DFT results

Formula & Case & Method & Remark & Average ICOHP per intact O–Sr backbond prior to modification, for raised surface O coordinated to 2 added H [eV] & Bond-averaged ICOHP after modification between a lifted surface O bound to 2 added H and the Sr neighbours to which it is still back-bonded [eV] \\
\hline
SrO-terminated tetragonal SrTiO$_3$ (001), originally clean, after adsorbing 14.9 HF per square nanometre & lateral cell area of 1.21 nm² & r2SCAN+rVV10 & a rebuilt layer, which a real surface needn't reach; from a provisional projection & -0.74 & -0.83 \\